1. aqueous cleavage of the B-O bond of [B(OH)3-OSiH3]⁻ (a cluster model of borosilicate glass) by acid hydrolysis with H3O⁺, reactants plus 3 explicit H2O, etchant conc. 1 M, dissociative mechanism: r2SCAN-D4/SMD//B3LYP-D4 (remark: this method missed its lab check) free energy of activation ΔG_act (25 °C, max. rise from reactants or any prior minimum) 34.8 kJ/mol, base-10 logarithm of the per-bond Eyring rate in s⁻¹ at 25 °C and an etchant concentration of 1 mol L⁻¹ 6.7
2. the gas-phase abstraction MoO2I2 + SiCl3 → MoO2I + SiCl3I: PBE0-D3(BJ)//ωB97X-D3(BJ) (remark: the same calculation in ωB97M-V missed its lab check on transition metals' reaction enthalpies) ΔH_rxn at 298 K -14.3 kJ/mol
3. a Ga dangling bond (backed by three N) with Ge in place of the Ga near the interface of Al2SiO5 on GaN(0001), 0.8 Å into the GaN from interface 1, the Ga face, (0001), of GaN against Al2SiO5: TASK (remark: one site in one model; shallow levels aren't counted) stable defect charge at EF − EV = 0, with EV that of GaN 2 e, thermodynamically stable charge state at EF = E_CBM in GaN 0.00 e
4. rutile TiO2 with 1 Be for Ti and 2 interstitial H in 8 formula units, lowest arrangement found, stress-free, space group P1, the ideal rutile cell's axes a ≤ b, single domain at 0 K and fixed strain: GGA-PBEsol (remark: the same calculation in r2SCAN+rVV10 missed its lab check; the rutile cell is partly reconstructed; the cell is polar, so this may be a frozen ferroelectric's response; undoped rutile TiO2 comes out much too soft) mean static dielectric constant ε0 59.2, εa(0) 51.5, εb(0) 70.6, εc(0) 55.5
5. fluorinated rutile SnO2 (110) facet with 9.3 × 10¹⁴ F atoms/cm², reaction Sn* + 4 F* + 3 Hhfac(g) → Sn vacancy + SnF(hfac)3(g) + 3 HF(g) at a top Sn atom (originally bonded to 5 O and 1 F), 1.29 nm² surface cell: r2SCAN+rVV10 (remark: this method missed its lab check on which materials etch; sensitive to the slab's thickness) ΔE_overall per atom removed 5.41 eV
6. gaseous CrOCl4⁻, doublet, anion of: tetrachlorooxochromium: ωB97X-D3(BJ) distance between Cr and O 1.506 angstrom, distance from central Cr to ligand Cl 2.242 angstrom, minimum Cl-Cr-Cl angle 86 °, maximum Cl-Cr-Cl angle 151 °, smallest Cl–Cr–O bond angle 104 °, max. bond angle Cl-Cr-O 105 °
7. gaseous Mo(CO)(CNMe), name: carbonyl(methyl isocyanide)molybdenum: binary-encounter-Bethe (BEB) theory on Hartree-Fock orbitals with an ωB97M-V threshold (remark: not checked against measurements; Hartree-Fock's electronic state may differ from DFT's; a ground state's spin is unsure) Maxwellian-averaged ionization rate coefficient at an electron temperature of 2 eV 1.5e-15 m³/s, Maxwellian-averaged ionization rate coefficient at an electron temperature of 3 eV 7.1e-15 m³/s, Maxwellian-averaged ionization rate coefficient at an electron temperature of 5 eV 3.1e-14 m³/s, Maxwellian-averaged ionization rate coefficient at an electron temperature of 10 eV 1.3e-13 m³/s
8. cyclo-C(CH3)CH2CH2CH2CHCH adsorbed on Mo(110): optB88-vdW//rev-vdW-DF2 (remark: the same calculation in rev-vdW-DF2 missed its lab check) formation energy relative to CH4(g) and H2(g) 4.41 eV
9. bare NiAl(110), surface Al atom (bonded to 6 Ni and 4 Al, and to F of the adsorbate; 0.1 Å above the adsorbate-free surface's top heavy atom) beside intact adsorbed SiMe3F, coverage 1.08 per nm²: RPBE ΔSCF on r2SCAN+rVV10 geometries (remark: its lab check passed, but had no case like this) XPS chemical shift of Al 2p3/2 from the substrate component 0.42 eV
10. amorphous In-Ga-Zn oxide (In:Ga:Zn = 1:1:2), Zn atom (bonded to 4 O; 3.91 Å from the defect) at an O vacancy holding one H (charge +1; as H on metal; the missing O was bonded to 1 In, 1 Ga and 2 Zn; nearest metals In at 2.0 Å, Zn at 2.3 Å, Zn at 2.4 Å, Ga at 2.7 Å and Zn at 3.5 Å): LAK on r2SCAN geometries (remark: such values missed their lab check; a learned potential made the glass; includes a lasting rearrangement of the glass) ⁶⁷Zn NMR quadrupolar coupling parameter C_Q 11.5 MHz
11. Al2RhLi in Fm-3m, cubic: r²SCAN (remark: not checked against measurements) spin-summed Fermi surface area 36.5 Å⁻², average carrier speed at the Fermi level 9.24 ×10⁵ m/s, g(EF), electronic density of states per atom at the Fermi level 0.348 states/(eV atom)
12. clean tungsten (110) surface, reaction MoCl5 → MoCl4* + Cl* at a full inhibitor layer of acetic acid (bound by AcOH → C2H3O2* + ½ H2; 7.4 per nm²), A = 1.48 nm², P = 10 Pa: transition-state theory on optB88-vdW//r2SCAN+rVV10 (remark: not checked against measurements; each molecule is taken to wait as the bound ion; from a constrained structure, not a true saddle; the adsorbed precursor is ionized, so this holds only at about one per cell; the inhibitors move aside, over an unknown barrier; with estimated vibrations) log10 of the rate constant from the adsorbed state in s⁻¹ at 400 °C -20.6
13. BAs in F-43m, coherent twin boundary on (111), a rotation twin, under 3% tensile strain along the plane's normal, counting the work against that constant stress, repeated every 34 Å: TASK on r2SCAN geometries (remark: not checked against measurements; a shift away from the gap comes only from the repetition) calculated bandgap narrowing -0.046 eV, valence band maximum relative to that of the perfect crystal 0.021 eV, E_CBM − E_CBM(perfect crystal) 0.067 eV
14. NiCp(NO) adsorbed on Ni-terminated δ-Ni2Si(100) (axes b < a < c): detailed balance with unit sticking on r2SCAN+rVV10//rev-vdW-DF2 (remark: the same calculation in rev-vdW-DF2 missed its lab check on binding energies) log10 k_des (s⁻¹) at 200 °C -16.9, log10 k_des (s⁻¹) at 300 °C -10.9, log10 k_des (s⁻¹) at 400 °C -6.7
15. the reaction H2O* → OH* + H* on N/Ti-terminated TiN(100): harmonic transition-state theory on RPBE//rev-vdW-DF2 log10 kf(200 °C) in s⁻¹ 8.3, log10 kf(300 °C) in s⁻¹ 9.0, log10 kf(400 °C) in s⁻¹ 9.4, log10 of the reverse rate constant in s⁻¹ at 300 °C, per site at unit coverages 6.3, log10 of the reaction probability per incident gas molecule at 300 °C -5.1
16. aqueous cleavage of the Ge-O bond of Ge(GeH3)3-OGeH3 (a cluster model of germanium's native oxide) by water, neat H₂O, direct path not via an adduct, 3 added explicit H₂O: PBE0-D3(BJ)/SMD//B3LYP-D4 (remark: this method missed its lab check) free energy of activation ΔG_act (25 °C, max. rise from reactants or any prior minimum) 100.8 kJ/mol, lg(k/s⁻¹) per bond from Eyring theory in pure H2O at 25 °C -4.9
17. O-substituted β-Si3N4(10-10) (initially bare, 2 N → 3 O per site, 4.5 sites/nm²), 1.32 nm² surface cell: r2SCAN+rVV10 (remark: a rebuilt layer, which a real surface needn't reach; the slab may be too thin) Q_Bader (mean, before modification) of surface Si that ends up bonded to 1 added O 3.18 e, post-modification mean Bader charge of surface Si bound to 1 added O 3.25 e, avg. Si-N back bond length, surface before modification, intact bonds, surface Si with 1 added O 1.712 angstrom, final mean length of surviving Si–N back bonds at surface Si coordinated by 1 added O 1.736 angstrom
18. a-InGaZnO4, O atom (bonded to 2 In and 2 Zn; 3.89 Å from the defect) at interstitial H (charge +1; as a hydroxyl; nearest metals Zn at 2.2 Å, In at 2.5 Å, In at 2.6 Å, Ga at 2.6 Å and In at 2.7 Å): r²SCAN (remark: not checked against measurements; a learned potential made the glass; without the cell's charged background, about 0.2 eV higher per unit of positive charge; with the core hole its sign may differ) initial-state O 1s core-level shift (CLS) from the mean O binding energy in the defect-free film 0.10 eV, change in the atom's initial-state O 1s binding energy on introducing the defect 0.01 eV
19. gas-phase reaction Ga(CH2SiMe3)Cl2 → GaCl2 + CH2SiMe3: PBE0-D3(BJ) d_reactant(Ga-C), leaving ligand 1.921 angstrom, total Wiberg-Mayer bond order to the leaving ligand 0.91, relaxed force constant of the breaking bond 252 N/m, net charge on the dissociating ligand in the undissociated reactant from Bader analysis -0.28 e, ΔE_elec for dissociation into unrelaxed fragments 359 kJ/mol
20. AlCl* → Al* + Cl* on Ir(111): harmonic transition-state theory on rev-vdW-DF2 (remark: this method missed its lab check on barriers) log10 kf(200 °C) in s⁻¹ -1.1, log10 kf(300 °C) in s⁻¹ 1.2, log10 kf(400 °C) in s⁻¹ 2.9, log10 of the reverse rate constant in s⁻¹ at 300 °C, per site at unit coverages 10.5, log10 of the reaction probability per incident gas molecule at 300 °C 0.0
21. RuO2⁺ + O + 2e⁻ channel in electron ionization of gaseous RuO3: ωB97M-V//ωB97X-D3(BJ) (remark: not checked against measurements; unsure, as CCSD(T) disagrees) thermodynamic energy threshold E_thr at 0 K 13.95 eV
22. gaseous Bi(NH2), name: amidobismuth: PBE0-D3(BJ)//ωB97X-D3(BJ) (remark: the singlet is spin-contaminated, so the true gap is probably about twice this) ΔE(triplet → singlet) excluding zero-point energy 0.25 eV
23. single Os adatom on a MoS2 monolayer: rev-vdW-DF2 (remark: the same calculation in r2SCAN+rVV10 missed its lab check on metal adatoms) adatom adsorption energy E_ads (gas-phase atom as zero, negative if bound) -3.126 eV
24. ligand exchange reaction [Ru(H2O)6]³⁺ + H2PO4⁻ → [Ru(H2PO4)(H2O)5]²⁺ + H2O in water, ligand, in any protonation state: phosphate: r2SCAN-D4/SMD//B3LYP-D4 with no outer waters (remark: the same calculation in ωB97M-V/SMD missed its lab check; the method's mean absolute error on like measurements is 8.8 log units) base-10 logarithm of the binding constant K at 25 °C 12.7
25. PF2 adsorbed on the Rh (211) facet: optB88-vdW//rev-vdW-DF2 (remark: the same calculation in rev-vdW-DF2 missed its lab check) ΔEf (vs. HF(g), PH3(g), H2(g)) -3.02 eV
26. one boron atom incorporated on the niobium sublattice of NbSi2 at 3.3 Å below the silicon-terminated (10-12) face, boron relaxes away from the ideal site: BEEF-vdW on rescaled rev-vdW-DF2 geometries (remark: the same calculation in rev-vdW-DF2 missed its lab check on pure metals; metastable, as the impurity lies lower away from the site; reference state: metastable, as the impurity lies lower away from the site) segregation energy E_seg with respect to the same type of site at a depth of 4.1 Å (negative if this site is favoured) -1.00 eV
27. C5H5 adsorbed on Ru(10-11), surface cell area 1.59 nm²: rev-vdW-DF2 (remark: not checked against measurements; a forced packing, past saturation) ΔEf per adsorbate at 4.4 nm^-2 vs. CH4(g) and H2(g), mean 4.55 eV
28. aqueous cleavage of the Si-O bond of Si(OSiH3)2(SiH3)-OSiH3 (a cluster model of silicon's native oxide) by HF2⁻, explicit solvation by 3 further H2O, 1 mol dm⁻³ etchant, by an associative mechanism: PBE0-D3(BJ)/SMD//B3LYP-D4 (remark: this method missed its lab check; the change with temperature is unreliable) base-10 logarithm of the per-bond Eyring rate in s⁻¹ at 80 °C and an etchant concentration of 1 mol L⁻¹ 2.1
29. amorphous HfO2 sandwiched between TaN(001) electrodes, with extra oxygen at an areal density of 4.8 atoms/nm², interface ID: 1: r²SCAN (remark: one small model of the interface; the same calculation in HSE06 failed its lab check on electron barriers) energy separation of the Fermi level above the oxide valence band maximum 3.12 eV
30. amorphous multicomponent oxide with In, Ga and Zn cations in a mole ratio of 3:1:2, O atom (neighbours Zn at 1.90 Å (which has 4 O), Zn at 1.92 Å (4 O), Zn at 1.93 Å (4 O), In at 2.25 Å (5 O); 2.66 Å from the defect) at interstitial H (charge -1; as H on metal; nearest metals In at 1.8 Å, Ga at 2.2 Å, Zn at 2.3 Å, In at 3.1 Å and In at 3.3 Å): LAK ΔSCF on r2SCAN geometries (remark: not checked against measurements; a learned potential made the glass; usually not the lowest form at this charge; without the cell's charged background, about 0.2 eV higher per unit of positive charge) O 1s BE shift vs. mean O BE of the defect-free film -0.29 eV
31. polar orthorhombic (Pca21) HfO2 with Si on 3.12% of the cation sites, no applied stress, one SQS realization with cell contents Hf31SiO64: r2SCAN+rVV10 mean Born effective charge on Si atoms 4.36 e, mean Born effective charge on Hf atoms 5.19 e, mean Born effective charge on O atoms -2.58 e
32. CH3N(ads) on the mixed Mo–Si termination of tetragonal MoSi2(110): rev-vdW-DF2 (remark: this method missed its lab check) ΔEf (vs. CH4(g), NH3(g), H2(g)) -0.12 eV